Y4AsSb2Se (Cmmm) / r²SCAN / V/N 27.3 Å3/atom
BIn₅P₃Sb₃ (P3m1) / PBEsol / V/N 27.1 Å3/atom
CoO₈Sr₄Ti (Cmmm) / PBEsol / V/N 12.7 Å3/atom
CGe₅Si₄ (Imm2), at 5 gigapascals / PBEsol / V/N 18.2 Å3/atom
MnSn₆ (Cmcm), at 2 gigapascals / r²SCAN / V/N 24.6 Å3/atom
AgCu (P2₁/m), uniaxially strained by -1.5% along [001] / r²SCAN / V/N 14.4 Å3/atom
Al₂BaO₆Zr (P4/mmm), at 10 gigapascals / PET-OMAD-S (machine-learned potential) / V/N 9.9 Å3/atom
BaCdIrZn6 (P3m1) / HSE06 / V/N 19.4 Å3/atom